DFT results

Compound	Space group	Case	measured	Theory	Remark	Result
GdPdSb	P63mc	-	-	MACE-MPA-0 (machine-learned potential)	-	atomic volume 23.0 Å^3/atom
ZrLi₂Na₂S₂O₂	C2/m	-	-	HSE	-	heat of formation -1.91 eV/atom
Ti4CuBi2	I4/mcm	(101) surface, 6.5 Å film	-	r²SCAN	-	average nearest-neighbor distance 2.608 Å; slab thickness between the outermost nuclei 5.611 Å; minimum interatomic distance 2.401 Å
CuHf₆As₂	P-62m	-	-	GGA-PBEsol	without LO-TO splitting	highest phonon wavenumber at q = 0 (without LO–TO splitting) 228 1/cm
AlGa₂InAs₄	I-4	neutral Ga-on-Al antisite defect (Ga_Al), 32 atoms per supercell	-	HSE	-	calculated largest gap near E_F 1.325 eV; calculated HOMO-LUMO energy gap ΔE_HL 1.325 eV
NaRuBi2O6	P21/c	(001) surface, 12.0 Å film	-	GGA-PBEsol	not the ground state	net spin moment 0.27 μ_B/atom
NbIr	-	(101) film, about 9 Å thick	-	PBEsol+SOC	-	work function 4.71 eV
ferroelectric lithium niobate	-	Re at the Li position (Re_Li), 1-in-14 replacement	undoped LiNbO3 (R3c): optical gap 3.8 eV (single crystal, approximate, absorption edge at 330 nm)	r²SCAN	-	calculated largest gap near E_F 1.936 eV; calculated HOMO-LUMO energy gap ΔE_HL 1.481 eV